Computed values

Formula; Space group; Case; Functional; Remark; Result
Nb₂TaSiGe₅; C2; -1.2% biaxial strain in the (001) plane; DFT (r2SCAN); doubtful; average DOS within approximately ±0.2 eV of the Fermi level 0.362 states/eV per atom
Ta₂Rh₃; I4/mmm; -; TM; -; average DOS within approximately ±0.2 eV of the Fermi level 0.638 states/eV per atom
TaPt₂Se₄STe; Cm; -; HLE17; -; average DOS within approximately ±0.2 eV of the Fermi level 0.452 states/eV per atom
Cd₂PtSn; Cmc2₁; -; DFT (LDA); -; average DOS within approximately ±0.2 eV of the Fermi level 0.361 states/eV per atom
TaRh₂; Cmmm; +1.5% biaxial strain in the (100) plane; BEEF-vdW; -; average DOS within approximately ±0.2 eV of the Fermi level 0.541 states/eV per atom
CoAl2; Fm-3m; -; SCAN; -; "average DOS within approximately ±0.2 eV of the Fermi level 0.590 states/eV per atom; avg. Fermi velocity vF 5.967 10⁵ m/s"
Y2Cu2Se; P-6m2; -; OFR2; -; average DOS within approximately ±0.2 eV of the Fermi level 0.575 states/eV per atom
VRh₃; Pm3̄m; +2.4% biaxial strain in the (111) plane; TPSS; -; "average DOS within approximately ±0.2 eV of the Fermi level 0.631 states/eV per atom; avg. Fermi velocity vF 4.613 10⁵ m/s; strain energy Es 27.52 meV atom⁻¹; average of the two in-plane principal stresses (tension taken as positive) 13.12 GPa"
NbIr₂Co; Ama2; -; DFT (r2SCAN); -; "average DOS within approximately ±0.2 eV of the Fermi level 0.547 states/eV per atom; VRH shear modulus G 164.3 GPa; polycrystalline Young's modulus (Hill) 418.4 GPa; Voigt-Reuss-Hill Poisson ratio ν_VRH 0.273; longitudinal sound velocity vl (polycrystalline) 5.745 km s⁻¹; aggregate shear-wave velocity VS 3.209 km s⁻¹"
Mn₄ZnGaC₂; P6̄m2; -; DFT-PBEsol; -; "average DOS within approximately ±0.2 eV of the Fermi level 0.571 states/eV per atom; spin polarisation in the vicinity of the Fermi level -23.76 %; maximum local spin moment 2.017 μB"
Lu₂PBi; P4/nmm; -; DFT-PBEsol; -; average DOS within approximately ±0.2 eV of the Fermi level 0.201 states/eV per atom
Mo₃Pt₅; Pmm2; +3.6% uniaxial strain along [100], other dimensions held; DFT-PBEsol; -; "average DOS within approximately ±0.2 eV of the Fermi level 0.908 states/eV per atom; strain energy Es 23.30 meV atom⁻¹; σ_uniaxial (tensile > 0) 13.19 GPa"
Cu₂SnSb; P6̄m2; -; OFR2; -; average DOS within approximately ±0.2 eV of the Fermi level 0.385 states/eV per atom
IrRh₂Co₂Pt₃; Fmmm; -; SOGGA; -; "average DOS within approximately ±0.2 eV of the Fermi level 1.206 states/eV per atom; spin polarisation in the vicinity of the Fermi level -25.27 %; maximum local spin moment 1.809 μB"
Ga₃PAs₂; P3̄m1; on the lattice of In3PAs2; vdW-DF; -; average DOS within approximately ±0.2 eV of the Fermi level 0.762 states/eV per atom
TiTaFeNi; F-43m; -; DFT (r2SCAN); doubtful; "average DOS within approximately ±0.2 eV of the Fermi level 0.875 states/eV per atom; avg. Fermi velocity vF 3.221 10⁵ m/s; spin polarisation in the vicinity of the Fermi level -5.36 %; VRH shear modulus G 59.95 GPa; polycrystalline Young's modulus (Hill) 161.7 GPa; elastic tensor component C11 236.0 GPa"